Relaxed structures from a DFT study of an N dangling bond (backed by two Ga and one Al) near the interface of SiO2 on the polar faces of Al0.25Ga0.75N

They can include metastable forms and reference structures, such as a clean host or a free molecule. Learned potentials proposed many of the starting structures, and made any amorphous part.

A reaction's end (Al20Ga59H6N75O73Si33), relaxed in r2SCAN:
266
Lattice="11.4786 0 0 -0.4415 11.4701 0 0.8757 -0.6175 24.9292" pbc="T T T"
N 2.286 8.848 0.435
N 8.487 7.186 0.495
N 9.397 4.169 0.637
N 4.614 11.068 0.583
N 6.234 4.9 0.721
N 3.26 5.718 0.693
N 0.124 6.452 0.691
N 5.411 7.929 0.68
N 10.748 9.575 0.84
N 7.777 10.324 0.835
N 1.865 0.443 0.854
N 10.372 1.134 0.925
N 7.224 1.912 0.86
N 1.007 3.391 0.925
N 4.127 2.71 0.955
Ga 4.084 9.305 1.213
Ga 6.784 0.09 1.349
Ga 3.729 0.866 1.31
Ga 11.203 4.653 1.336
Ga 8.019 5.415 1.257
Ga 1.911 7.035 1.272
Ga 10.277 7.731 1.25
Ga 7.2 8.521 1.314
Al 1.044 10.095 1.275
Ga 9.015 2.389 1.41
Ga 2.705 3.948 1.397
Al 4.989 6.165 1.363
Al 9.479 10.861 1.442
Al 0.598 1.72 1.468
Ga 5.896 3.176 1.494
N 8.021 5.457 3.232
N 1.958 7.02 3.248
N 10.264 7.737 3.215
N 4.098 9.231 3.214
N 1.095 9.99 3.192
N 6.768 0.095 3.297
N 3.719 0.86 3.283
N 0.608 1.622 3.346
N 8.969 2.416 3.343
N 11.136 4.722 3.3
N 4.995 6.224 3.264
N 7.148 8.491 3.256
N 9.43 10.8 3.311
N 5.907 3.213 3.404
N 2.817 4.009 3.369
Ga 1.941 0.335 3.881
Ga 10.318 1.127 3.938
Ga 4.11 2.668 3.939
Ga 1.022 3.443 3.895
Ga 9.382 4.223 3.931
Al 6.306 4.983 3.916
Al 3.252 5.748 3.904
Ga 0.149 6.491 3.882
Ga 8.505 7.23 3.892
Al 5.412 7.991 3.86
Al 2.372 8.768 3.876
Ga 10.777 9.517 3.864
Ga 7.651 10.28 3.918
Ga 4.564 11.029 3.913
Ga 7.203 1.883 3.963
N 1.936 0.344 5.829
N 6.318 4.982 5.812
N 3.226 5.77 5.811
N 8.517 7.252 5.845
N 5.408 8.032 5.774
N 2.398 8.746 5.805
N 10.769 9.521 5.811
N 10.306 1.119 5.872
N 7.185 1.845 5.9
N 4.112 2.654 5.884
N 0.986 3.453 5.857
N 9.429 4.221 5.877
N 0.18 6.464 5.855
N 7.616 10.315 5.874
N 4.595 11.013 5.881
Ga 2.769 3.964 6.439
Al 11.18 4.701 6.443
Al 1.922 6.991 6.423
Al 4.136 9.261 6.447
Ga 9.425 10.788 6.45
Al 6.759 0.094 6.481
Ga 3.697 0.848 6.476
Ga 0.612 1.636 6.458
Ga 8.973 2.405 6.46
Ga 5.891 3.194 6.486
Ga 8.072 5.47 6.518
Ga 5.003 6.254 6.501
Ga 10.298 7.751 6.459
Ga 7.168 8.512 6.495
Ga 1.052 10.038 6.455
N 11.18 4.673 8.333
N 1.927 6.967 8.327
N 6.757 0.112 8.379
N 3.671 0.89 8.435
N 0.647 1.584 8.409
N 8.973 2.391 8.379
N 5.864 3.233 8.443
N 2.808 3.924 8.384
N 10.273 7.776 8.407
N 4.176 9.236 8.364
N 1.063 10.098 8.422
N 9.435 10.772 8.387
N 8.032 5.45 8.472
N 5.058 6.251 8.499
N 7.13 8.485 8.462
Al 4.114 2.683 8.938
Ga 0.114 6.467 8.94
Ga 2.379 8.765 8.918
Al 1.953 0.375 9.038
Ga 10.309 1.109 8.97
Ga 7.205 1.914 9.025
Ga 1.03 3.397 9.029
Ga 9.415 4.172 9.02
Ga 3.272 5.687 9.029
Ga 7.655 10.287 9.001
Ga 4.559 11.046 9.026
Al 6.318 4.955 9.136
Ga 8.512 7.245 9.106
Ga 10.774 9.54 9.072
Al 5.419 8.012 9.152
N 4.087 2.73 10.78
N 10.302 1.123 10.877
N 9.434 4.107 10.934
N 0.152 6.492 10.867
N 2.36 8.692 10.857
N 7.691 10.293 10.92
N 1.988 0.391 10.993
N 7.256 1.917 10.976
N 0.995 3.313 10.978
N 3.204 5.725 11.022
N 8.536 7.245 11.048
N 4.531 11.024 11.019
N 6.317 4.935 11.1
N 5.342 8.081 11.148
N 10.823 9.579 11.074
Al 1.874 6.956 11.183
Ga 6.792 0.116 11.525
Ga 3.8 1 11.491
Ga 11.2 4.675 11.52
Ga 9.431 10.835 11.531
Al 0.551 1.546 11.556
Al 9.022 2.371 11.557
Ga 5.822 3.085 11.581
Ga 1.171 10.053 11.557
Ga 2.748 3.894 11.655
Ga 8.164 5.41 11.669
Ga 10.329 7.741 11.744
Ga 7.218 8.541 11.686
Al 3.943 9.337 11.669
Ga 4.977 6.217 11.803
O 5.095 1.985 13.037
O 2.704 9.726 13.123
O 11.722 0.964 13.177
H 2.799 3.781 13.175
O 6.949 -0.071 13.295
O 9.312 2.133 13.252
O 11.399 5.133 13.262
H 10.537 7.854 13.259
O 8.704 5.264 13.387
O 7.538 8.91 13.455
O 5.001 6.04 13.632
O 9.099 11.036 13.731
Si 10.304 1.083 13.956
Si 7.517 10.406 14.037
Si 10.096 5.231 14.193
Si 5.23 2.268 14.647
O 3.3 7.692 14.668
Si 3.026 9.274 14.7
O 6.406 3.41 14.786
O 4.41 10.048 14.937
Si 4.167 6.349 14.977
O 3.752 2.704 15.147
O 10.168 3.991 15.226
O 10.12 6.538 15.192
O 3.021 5.221 15.252
O 10.638 1.45 15.494
O 5.641 1.017 15.574
O 6.952 10.473 15.564
O 1.173 3.229 15.682
Si 2.709 3.736 15.82
O 1.895 9.545 15.829
O 7.785 5.561 15.923
Si 5.407 10.916 15.865
Si 11.086 2.943 16.009
Si 7.15 4.047 16.088
O 5.082 6.557 16.345
Si 8.975 6.647 16.31
O 8.648 8.241 16.541
O 10.923 9.648 16.668
O 8.159 2.972 16.758
O 5.957 4.244 17.174
Si 0.976 9.393 17.173
O 3 3.765 17.39
Si 9.477 9.371 17.373
O 4.943 10.562 17.364
O 10.653 3.047 17.58
Si 5.619 5.745 17.68
O 8.607 10.715 17.661
O 9.498 6.167 17.771
O 1.081 7.937 17.933
Si 9.101 2.939 18.089
O 1.446 10.541 18.241
O 6.947 6.257 18.519
Si 3.145 4.6 18.742
O 4.408 5.622 18.736
Si 5.394 -0.453 18.914
O 8.935 1.564 18.902
Si 8.46 5.756 18.947
O 9.885 8.882 18.87
Si 8.488 0.022 18.993
O 1.841 5.535 18.956
O 4.48 0.884 19.091
O 8.612 4.141 19.079
O 6.911 -0.036 19.21
Si 1.406 7.057 19.282
Si 1.694 -0.382 19.771
O 3.376 3.427 19.817
O 4.47 9.729 19.795
O 2.106 1.169 19.985
O 2.637 7.795 20.021
Si 3.594 1.846 20.068
Si 9.97 9.813 20.206
O 11.197 10.855 20.187
O 8.943 6.454 20.324
O 11.615 6.85 20.3
O 8.664 10.746 20.298
Si 3.291 9.101 20.72
O 2.155 10.247 20.809
Si 10.226 7.095 21.083
O 10.087 8.687 21.341
O 4.378 1.895 21.473
O 5.781 -0.265 22.092
O 3.663 8.66 22.246
Si 5.269 1.168 22.585
O 10.151 6.427 22.612
H 0.688 3.531 22.831
O 5.299 4.138 23.231
O 11.538 4.193 23.171
O 2.721 4.789 23.247
O 1.516 7.404 23.224
O 6.172 8.632 23.154
O 6.493 1.938 23.331
O 10.289 1.897 23.302
O 8.78 4.06 23.321
O 1.552 0.869 23.388
O 7.421 6.246 23.398
O 4.707 6.588 23.511
O 8.748 8.337 23.544
Ga 6.016 10.368 23.532
O 8.203 -0.557 23.561
Si 2.702 8.433 23.551
O 10.339 10.342 23.603
O 4.144 0.707 23.73
Ga 6.991 3.722 23.719
Ga 1.231 5.69 23.725
Si 8.968 6.763 23.693
O 2.039 9.916 23.661
Si 10.142 3.386 23.811
Si 4.178 5.075 23.829
Si 6.16 7.229 23.833
Ga 11.331 0.562 23.899
Si 2.726 0.007 24.025
Si 8.866 9.865 23.995
H 11.562 9.046 24.748
H 8.044 1.256 24.764
H 5.061 2.132 24.87

A reaction's end (Al20Ga59H6N75O73Si33), relaxed in HSE06:
266
Lattice="11.4786 0 0 -0.4415 11.4701 0 0.8757 -0.6175 24.9292" pbc="T T T"
N 8.496 7.177 0.495
N 2.304 8.836 0.458
N 4.626 11.061 0.601
N 9.405 4.156 0.696
N 3.297 5.714 0.732
N 0.164 6.443 0.719
N 5.424 7.931 0.7
N 6.241 4.891 0.755
N 1.885 0.412 0.88
N 10.373 1.133 0.942
N 7.226 1.903 0.881
N 1.036 3.391 0.862
N 10.759 9.562 0.855
N 7.786 10.32 0.859
N 4.135 2.692 0.964
Ga 10.296 7.711 1.241
Ga 4.096 9.298 1.226
Ga 3.748 0.846 1.324
Ga 11.156 4.697 1.349
Ga 8.03 5.406 1.257
Ga 1.924 7.031 1.277
Ga 7.222 8.51 1.315
Al 1.056 10.063 1.289
Ga 6.795 0.083 1.361
Ga 9.014 2.392 1.416
Ga 2.79 3.971 1.435
Al 5.021 6.171 1.385
Al 9.49 10.854 1.445
Al 0.595 1.652 1.467
Ga 5.91 3.169 1.51
N 8.037 5.451 3.246
N 10.276 7.721 3.219
N 4.109 9.227 3.227
N 1.105 9.983 3.207
N 6.776 0.089 3.31
N 3.73 0.855 3.295
N 0.63 1.644 3.329
N 11.171 4.691 3.293
N 5.008 6.219 3.284
N 1.975 7.014 3.262
N 7.162 8.484 3.262
N 9.447 10.795 3.317
N 8.976 2.406 3.358
N 5.912 3.206 3.42
N 2.81 3.999 3.368
Ga 1.953 0.328 3.88
Ga 10.327 1.124 3.932
Ga 1.032 3.438 3.95
Ga 9.393 4.212 3.929
Al 6.322 4.977 3.924
Al 3.264 5.751 3.913
Ga 0.167 6.483 3.878
Ga 8.515 7.222 3.897
Al 5.426 7.989 3.869
Al 2.387 8.759 3.887
Ga 10.785 9.501 3.865
Ga 7.662 10.274 3.918
Ga 4.576 11.02 3.923
Ga 7.212 1.873 3.973
Ga 4.124 2.656 3.951
N 1.94 0.341 5.825
N 6.327 4.975 5.819
N 3.235 5.758 5.815
N 8.525 7.248 5.849
N 5.417 8.027 5.78
N 2.406 8.74 5.813
N 10.777 9.513 5.812
N 10.321 1.113 5.866
N 7.193 1.84 5.907
N 4.116 2.651 5.889
N 0.997 3.445 5.88
N 9.443 4.216 5.874
N 0.188 6.453 5.852
N 7.625 10.31 5.875
N 4.6 11.009 5.887
Al 1.93 6.984 6.422
Al 4.145 9.255 6.449
Ga 9.433 10.782 6.446
Al 6.768 0.088 6.483
Ga 3.701 0.842 6.478
Ga 0.618 1.623 6.47
Ga 8.984 2.399 6.455
Ga 5.899 3.189 6.488
Ga 2.782 3.96 6.455
Al 11.185 4.698 6.452
Ga 8.081 5.466 6.516
Ga 5.013 6.25 6.5
Ga 10.305 7.745 6.458
Ga 7.177 8.508 6.495
Ga 1.058 10.033 6.453
N 11.185 4.668 8.336
N 1.932 6.962 8.325
N 6.762 0.108 8.379
N 3.674 0.885 8.433
N 0.651 1.578 8.413
N 8.979 2.385 8.374
N 5.867 3.229 8.441
N 2.812 3.92 8.389
N 10.278 7.771 8.404
N 4.181 9.232 8.363
N 1.068 10.094 8.418
N 9.44 10.767 8.382
N 8.037 5.445 8.468
N 5.063 6.247 8.494
N 7.136 8.482 8.46
Al 4.118 2.677 8.936
Ga 0.119 6.463 8.934
Ga 2.384 8.762 8.91
Al 1.957 0.37 9.04
Ga 10.311 1.102 8.966
Ga 7.21 1.91 9.018
Ga 1.034 3.391 9.031
Ga 9.417 4.166 9.014
Ga 3.28 5.684 9.026
Ga 7.66 10.283 8.997
Ga 4.564 11.041 9.02
Al 6.322 4.952 9.133
Ga 8.515 7.24 9.101
Al 5.425 8.008 9.148
Ga 10.778 9.537 9.07
N 4.088 2.725 10.773
N 2.36 8.689 10.846
N 10.3 1.116 10.868
N 9.434 4.106 10.924
N 0.156 6.488 10.857
N 7.695 10.292 10.914
N 1.991 0.386 10.991
N 7.255 1.915 10.966
N 0.992 3.309 10.976
N 3.205 5.723 11.009
N 8.535 7.243 11.041
N 4.532 11.022 11.009
N 6.315 4.932 11.095
N 5.344 8.079 11.138
N 10.827 9.579 11.069
Al 1.877 6.954 11.163
Ga 6.795 0.113 11.512
Ga 3.8 0.997 11.48
Al 0.548 1.539 11.546
Al 9.024 2.369 11.542
Ga 11.198 4.673 11.515
Ga 9.433 10.832 11.533
Ga 5.822 3.081 11.573
Ga 2.749 3.892 11.643
Ga 1.175 10.049 11.554
Ga 8.162 5.407 11.658
Ga 10.333 7.738 11.731
Ga 7.22 8.543 11.677
Al 3.943 9.333 11.652
Ga 4.973 6.217 11.794
O 5.08 1.999 13.031
O 2.696 9.719 13.108
O 11.713 0.945 13.16
O 9.318 2.135 13.233
H 2.802 3.783 13.166
H 10.542 7.851 13.25
O 6.936 -0.07 13.281
O 11.381 5.147 13.251
O 8.695 5.254 13.373
O 7.528 8.921 13.444
O 4.975 6.057 13.622
O 9.082 11.044 13.716
Si 10.299 1.082 13.94
Si 7.499 10.412 14.028
Si 10.082 5.236 14.184
Si 5.208 2.275 14.641
O 3.275 7.694 14.661
Si 3.008 9.274 14.689
O 6.38 3.416 14.783
O 4.388 10.048 14.931
Si 4.142 6.353 14.967
O 3.734 2.709 15.148
O 10.168 4 15.215
O 3.003 5.219 15.235
O 10.09 6.546 15.172
O 10.634 1.457 15.473
O 5.616 1.017 15.554
O 6.925 10.48 15.55
O 1.16 3.228 15.68
Si 2.691 3.743 15.819
O 1.879 9.548 15.814
O 7.753 5.58 15.898
Si 5.382 10.921 15.856
Si 11.073 2.946 16
Si 7.125 4.067 16.075
O 5.05 6.56 16.334
Si 8.947 6.658 16.29
O 8.639 8.254 16.529
O 8.144 3.005 16.738
O 10.919 9.646 16.653
O 5.936 4.258 17.162
Si 0.968 9.388 17.162
O 2.97 3.789 17.387
Si 9.472 9.382 17.357
O 4.914 10.578 17.355
O 10.629 3.045 17.566
O 8.609 10.729 17.636
Si 5.592 5.754 17.669
O 9.466 6.167 17.743
O 1.081 7.934 17.916
Si 9.077 2.957 18.071
O 1.434 10.533 18.232
O 6.92 6.268 18.496
Si 3.129 4.605 18.748
O 4.387 5.63 18.727
Si 5.385 -0.459 18.91
O 8.885 1.58 18.869
Si 8.431 5.767 18.923
O 9.879 8.906 18.854
Si 8.479 0.032 18.964
O 1.827 5.537 18.979
O 4.498 0.887 19.116
O 8.589 4.156 19.063
O 6.909 -0.076 19.189
Si 1.384 7.062 19.277
Si 1.692 -0.381 19.757
O 3.394 3.424 19.804
O 4.455 9.726 19.791
O 2.111 1.166 19.963
O 2.613 7.805 20.014
Si 3.591 1.847 20.075
Si 9.961 9.836 20.186
O 11.2 10.859 20.182
O 8.91 6.486 20.282
O 11.579 6.89 20.272
O 8.672 10.786 20.272
Si 3.275 9.099 20.716
O 2.15 10.254 20.802
Si 10.186 7.121 21.054
O 10.043 8.713 21.323
O 4.345 1.888 21.499
O 5.796 -0.25 22.106
O 3.642 8.655 22.241
Si 5.248 1.164 22.6
O 10.094 6.462 22.563
O 5.363 4.208 23.237
O 6.149 8.639 23.182
O 11.48 4.291 23.3
O 1.567 7.313 23.263
O 6.436 1.948 23.378
O 10.217 1.923 23.393
O 8.785 4.103 23.4
O 2.766 4.705 23.358
O 7.402 6.26 23.41
O 1.554 0.872 23.523
Ga 6.027 10.378 23.54
O 8.212 -0.563 23.594
O 4.681 6.618 23.561
O 8.736 8.332 23.582
Si 2.712 8.378 23.56
O 10.343 10.347 23.646
O 4.132 0.661 23.742
Ga 7.023 3.72 23.733
Ga 1.204 5.572 23.694
Si 8.959 6.747 23.684
O 2.027 9.863 23.687
Si 10.216 3.465 23.809
Ga 11.287 0.592 23.891
Si 4.213 5.081 23.86
Si 6.155 7.238 23.855
Si 8.871 9.855 24.02
Si 2.728 -0.056 24.051
H 8.065 1.254 24.787
H 1.94 2.754 24.768
H 11.58 9.045 24.765
H 5.105 2.11 24.88

A reaction's end (Al20Ga59H6N75O73Si33), relaxed in HSE06:
266
Lattice="11.4786 0 0 -0.4415 11.4701 0 0.8757 -0.6175 24.9292" pbc="T T T"
N 2.301 8.83 0.449
N 8.487 7.184 0.494
N 4.618 11.062 0.594
N 9.405 4.168 0.667
N 6.231 4.89 0.731
N 3.27 5.709 0.698
N 0.143 6.447 0.71
N 5.412 7.925 0.686
N 1.866 0.418 0.866
N 10.378 1.138 0.932
N 7.225 1.908 0.873
N 1.026 3.388 0.935
N 10.748 9.56 0.85
N 7.776 10.323 0.852
N 4.133 2.694 0.963
Ga 8.03 5.402 1.249
Ga 4.09 9.303 1.225
Ga 3.727 0.851 1.316
Ga 11.199 4.639 1.337
Ga 1.905 7.037 1.28
Ga 10.278 7.718 1.263
Ga 7.211 8.517 1.316
Al 1.044 10.075 1.279
Ga 6.787 0.09 1.359
Ga 9.022 2.399 1.401
Ga 2.718 3.925 1.423
Al 5.011 6.163 1.381
Al 9.486 10.866 1.438
Al 0.602 1.713 1.464
Ga 5.9 3.167 1.506
N 8.02 5.452 3.234
N 10.264 7.726 3.223
N 4.1 9.226 3.219
N 1.097 9.977 3.197
N 6.766 0.09 3.305
N 3.719 0.853 3.289
N 0.614 1.616 3.346
N 8.97 2.41 3.345
N 11.143 4.713 3.306
N 4.997 6.22 3.271
N 1.964 7.01 3.25
N 7.149 8.484 3.257
N 9.432 10.794 3.309
N 5.907 3.206 3.413
N 2.826 4.004 3.38
Ga 1.941 0.325 3.878
Ga 10.318 1.124 3.927
Ga 4.116 2.659 3.946
Ga 1.022 3.437 3.895
Ga 9.383 4.215 3.925
Al 6.311 4.975 3.92
Al 3.255 5.744 3.913
Ga 0.152 6.48 3.883
Ga 8.501 7.22 3.894
Al 5.414 7.988 3.865
Al 2.376 8.757 3.88
Ga 10.775 9.508 3.86
Ga 7.652 10.276 3.913
Ga 4.565 11.024 3.917
Ga 7.209 1.877 3.965
N 1.934 0.336 5.826
N 6.315 4.975 5.814
N 3.226 5.762 5.816
N 8.512 7.246 5.844
N 5.407 8.025 5.774
N 2.397 8.738 5.807
N 10.765 9.514 5.808
N 10.304 1.113 5.864
N 7.183 1.84 5.9
N 4.11 2.646 5.888
N 0.987 3.446 5.855
N 9.427 4.216 5.873
N 0.18 6.459 5.855
N 7.613 10.307 5.87
N 4.591 11.006 5.882
Ga 0.608 1.629 6.447
Ga 2.767 3.957 6.438
Al 11.177 4.693 6.436
Al 1.921 6.983 6.422
Al 4.135 9.253 6.443
Ga 1.047 10.031 6.446
Ga 9.421 10.784 6.439
Al 6.758 0.088 6.476
Ga 3.693 0.841 6.473
Ga 8.972 2.399 6.452
Ga 5.888 3.187 6.484
Ga 8.07 5.463 6.514
Ga 5.003 6.248 6.5
Ga 10.293 7.744 6.452
Ga 7.166 8.507 6.491
N 11.174 4.665 8.325
N 1.923 6.96 8.327
N 6.752 0.107 8.372
N 3.665 0.882 8.432
N 0.638 1.579 8.398
N 8.967 2.385 8.371
N 5.858 3.228 8.44
N 2.803 3.918 8.38
N 10.264 7.767 8.398
N 4.171 9.228 8.358
N 1.054 10.088 8.413
N 9.426 10.767 8.376
N 8.026 5.443 8.466
N 5.054 6.245 8.494
N 7.124 8.48 8.456
Al 4.109 2.678 8.931
Ga 0.106 6.459 8.924
Ga 2.376 8.76 8.904
Al 1.94 0.369 9.016
Ga 10.301 1.102 8.956
Ga 7.2 1.908 9.015
Ga 1.025 3.39 9.019
Ga 9.408 4.165 9.009
Ga 3.271 5.679 9.023
Ga 7.647 10.282 8.992
Ga 4.556 11.036 9.012
Al 6.313 4.95 9.134
Ga 8.502 7.237 9.098
Al 5.415 8.005 9.147
Ga 10.759 9.533 9.054
N 4.079 2.719 10.774
N 0.145 6.486 10.849
N 2.348 8.69 10.844
N 10.29 1.115 10.86
N 9.426 4.105 10.922
N 7.68 10.291 10.909
N 1.97 0.38 10.97
N 7.248 1.911 10.962
N 0.985 3.308 10.967
N 3.197 5.721 11.011
N 8.524 7.239 11.039
N 4.522 11.016 11.004
N 6.308 4.929 11.098
N 5.335 8.076 11.139
N 10.803 9.573 11.053
Al 1.866 6.95 11.153
Ga 3.777 0.982 11.435
Ga 6.782 0.113 11.513
Al 0.536 1.541 11.533
Al 9.015 2.367 11.537
Ga 11.191 4.671 11.51
Ga 1.145 10.044 11.502
Ga 9.418 10.833 11.521
Ga 5.816 3.079 11.577
Ga 2.739 3.888 11.644
Ga 8.156 5.404 11.663
Ga 10.32 7.733 11.725
Ga 7.21 8.541 11.676
Al 3.934 9.328 11.664
Ga 4.966 6.215 11.798
O 5.115 2.028 13.043
O 2.751 9.68 13.122
O 11.714 0.954 13.151
O 9.316 2.138 13.229
H 2.792 3.779 13.169
O 11.385 5.148 13.245
H 10.538 7.85 13.242
O 6.93 -0.082 13.281
O 8.701 5.264 13.38
O 7.535 8.918 13.441
O 4.977 6.062 13.63
O 9.084 11.047 13.704
Si 10.302 1.087 13.931
Si 7.506 10.411 14.022
Si 10.091 5.239 14.185
Si 5.239 2.287 14.65
O 3.305 7.69 14.739
Si 3.041 9.268 14.709
O 6.402 3.433 14.812
Si 4.17 6.344 14.993
O 4.407 10.057 14.971
O 3.76 2.702 15.164
O 10.188 4.001 15.217
O 10.107 6.543 15.183
O 3.032 5.211 15.266
O 10.645 1.458 15.465
O 5.655 1.03 15.562
O 6.953 10.484 15.552
O 1.183 3.222 15.688
Si 2.716 3.73 15.834
O 1.885 9.555 15.812
O 7.784 5.57 15.934
Si 5.414 10.935 15.869
Si 11.094 2.943 15.995
Si 7.156 4.057 16.106
Si 8.974 6.654 16.309
O 5.096 6.531 16.354
O 8.655 8.248 16.545
O 10.927 9.65 16.67
O 8.178 2.988 16.756
O 5.98 4.237 17.21
Si 0.982 9.396 17.161
O 2.993 3.764 17.409
Si 9.482 9.379 17.374
O 4.962 10.608 17.378
O 10.663 3.039 17.567
Si 5.63 5.738 17.696
O 8.614 10.722 17.661
O 9.499 6.175 17.766
O 1.095 7.944 17.926
Si 9.117 2.949 18.085
O 1.455 10.541 18.228
O 6.952 6.258 18.533
O 4.415 5.615 18.747
Si 3.147 4.606 18.753
Si 5.417 -0.44 18.932
O 8.936 1.575 18.892
Si 8.469 5.761 18.945
O 9.888 8.897 18.87
Si 8.504 0.034 18.992
O 1.851 5.547 18.975
O 4.527 0.907 19.146
O 8.633 4.15 19.076
O 6.934 -0.045 19.23
Si 1.41 7.073 19.28
Si 1.705 -0.378 19.752
O 3.38 3.439 19.843
O 4.479 9.738 19.798
O 2.117 1.174 19.949
O 2.642 7.812 20.016
Si 3.592 1.853 20.082
Si 9.981 9.832 20.198
O 11.215 10.859 20.174
O 8.951 6.468 20.314
O 11.617 6.886 20.294
O 8.69 10.776 20.296
Si 3.297 9.111 20.718
O 2.169 10.263 20.797
Si 10.223 7.122 21.071
O 10.083 8.711 21.337
O 4.304 1.905 21.534
O 5.786 -0.254 22.091
O 3.655 8.667 22.246
Si 5.238 1.152 22.602
O 10.14 6.482 22.601
H 2.668 3.857 22.846
O 5.345 4.16 23.217
O 11.503 4.265 23.228
O 2.777 4.732 23.244
O 1.638 7.265 23.221
O 6.136 8.641 23.168
O 1.556 0.818 23.401
O 6.441 1.937 23.357
O 10.232 1.918 23.366
O 8.795 4.095 23.367
O 7.409 6.262 23.395
O 4.694 6.6 23.52
Ga 6.017 10.381 23.539
O 8.199 -0.56 23.582
O 8.722 8.343 23.566
Si 2.725 8.385 23.563
O 10.335 10.356 23.648
O 4.135 0.644 23.745
Ga 7.04 3.692 23.727
Ga 1.051 5.636 23.728
Si 8.961 6.764 23.691
O 2.017 9.848 23.694
Si 10.225 3.454 23.791
Si 6.167 7.245 23.846
Ga 11.315 0.601 23.892
Si 4.282 5.085 23.887
Si 2.711 -0.053 24.04
Si 8.864 9.867 24.017
H 8.064 1.25 24.78
H 11.559 9.05 24.762
H 5.086 2.106 24.88
